First-principles data

compound & space group & theory & V/N [Å^3/atom] \\
\hline
trigonal CoNiKCl$_6$ & P312, #149 & r2SCAN+U+rVV10 & 24.3 \\
tetragonal GaVIr$_2$ & I4/mmm, #139 & DFT-r2SCAN & 13.8 \\
trigonal Cu$_2$IrSc$_3$ & P$\bar{3}$m1, #164 & DFT-r2SCAN & 16.8 \\
monoclinic C$_{16}$H$_{20}$N$_2$ & P2$_1$/c, #14 & r2SCAN+rVV10 & 8.4 \\
monoclinic InZn$_2$CsCl$_6$ & C2/c, #15 & r2SCAN+rVV10 & 28.5 \\
triclinic C$_9$H$_{17}$NO$_2$ & P$\bar{1}$, #2 & r2SCAN+rVV10 & 7.2 \\
monoclinic UIn$_2$Br$_2$Cl$_4$ & C2/m, #12 & r2SCAN+U & 34.9 \\
NaNpSnBr6 & P-31c & r2SCAN+U & 34.2 \\
triclinic Cu$_2$CoMn$_3$P$_6$O$_{24}$ & P1, #1 & r2SCAN+U & 11.7 \\
orthorhombic Sn$_3$Pd$_5$La$_2$ & Ibam, #72 & DFT-r2SCAN & 21.9 \\
monoclinic Pu$_2$NpCa$_3$N$_6$ & C2/m, #12 & DFT-r2SCAN & 15.1 \\
hexagonal PdSrGe & P$\bar{6}$m2, #187 & DFT-r2SCAN & 24.2 \\
Ba3WO5Br2 & Cmcm & DFT-r2SCAN & 22.1 \\
cubic Rh$_7$Y$_4$Si$_6$ & Im$\bar{3}$m, #229 & DFT-r2SCAN & 16.6 \\
orthorhombic Mg$_3$Ca & Cmcm, #63 & DFT-r2SCAN & 26.9 \\
monoclinic Al$_2$AgCa$_2$ & C2/m, #12 & DFT-r2SCAN & 24.8 \\
monoclinic C$_{14}$H$_{19}$NO$_4$ & P2$_1$, #4 & r2SCAN+rVV10 & 8.7 \\
monoclinic NpUBa$_2$O$_6$ & C2/m, #12 & r2SCAN+U & 17.2 \\
monoclinic HfMnSe$_4$ & P2/m, #10 & r2SCAN+rVV10 & 23.2 \\
orthorhombic SnPd$_4$Ti$_3$ & Pmma, #51 & DFT-r2SCAN & 16.1 \\
tetragonal CaTlRbBr$_4$ & I4mm, #107 & r2SCAN+rVV10 & 37.0 \\
Tl2CuAsO4 & P21 & DFT-r2SCAN & 17.7 \\
Ag3BiSe3 & R3c & r2SCAN+rVV10 & 24.0 \\
monoclinic Nb$_2$SiTe$_4$ & P2/m, #10 & r2SCAN+rVV10 & 25.9 \\